| Crystal | Symmetry | Case | Functional | Remark | Result |
|---|---|---|---|---|---|
| Al3Sc | Pm-3m | Nb on Al's site at the coherent twin boundary on (111), a mirror twin, relative to its site in the bulk | r2SCAN (VASP) | not checked against measurements; the reference site may not be converged | site energy at 0.0 Å from the fault center with 8 Al and 4 Sc neighbors -0.016 eV; site energy at 2.3 Å from the fault center with 8 Al and 4 Sc neighbors -0.071 eV; site energy at 4.7 Å from the fault center with 8 Al and 4 Sc neighbors 0.022 eV |
| Ag | Fm-3m | Zn on Ag's site at the coherent twin boundary on (111), relative to its site in the bulk | r2SCAN (VASP) | not checked against measurements | site energy at 0.0 Å from the fault center (hexagonal stacking) -0.011 eV; site energy ΔE in a cubic (ABC) stacking environment, 2.4 Å from the central plane of the planar defect 0.000 eV; site energy ΔE in a cubic (ABC) stacking environment, 4.8 Å from the central plane of the planar defect -0.001 eV |
| Ir | Fm-3m | In impurity on the (111) surface, with respect to substitutional In on a mid-terrace top-layer Ir site, unreconstructed stepped (332) surface with 12.5 Å wide terraces separated by close-packed, {111}-microfaceted B steps, one In every 8.1 Å along the step direction | RPBE on rescaled PBEsol geometries | not checked against measurements | site energy for substitution of a step-edge Ir atom -0.56 eV; site energy for substitution of a top-layer Ir atom at the foot of the step 1.30 eV; E$_{site}$ (solute adatom attached to the step, μ_Ir = E$_{bulk}$ per atom) -0.36 eV; site energy as a terrace adatom (extra Ir atom referenced to the bulk) 0.16 eV |
| BAs | F-43m | gallium on a boron site at a coherent twin boundary (CTB) on (111), rotation-type twin, net charge 0, vs. the equivalent bulk site | HSE06 on r2SCAN geometries (VASP) | not checked against measurements | relative energy of the site in a hexagonally stacked layer 1.1 Å from the fault centre towards the anion-terminated face -0.091 eV; E$_{seg}$ (cubic stacking, 1.7 Å from the fault midplane toward the cation face) -0.051 eV |
| Cu | Fm-3m | solute Au on the (100) surface, unreconstructed, with the step along [011], on the vicinal (9 -1 1) surface with terraces 11.4 Å wide, one Au per 7.6 Å of step, relative to Au in place of a top-layer Cu atom in the terrace's middle | RPBE on rescaled PBEsol geometries | not checked against measurements | site energy for substitution of a step-edge Cu atom -0.07 eV; site energy for substitution of a top-layer Cu atom at the foot of the step 0.10 eV; E$_{site}$ (solute adatom attached to the step, μ_Cu = E$_{bulk}$ per atom) 0.09 eV; site energy as a terrace adatom (extra Cu atom referenced to the bulk) 0.34 eV |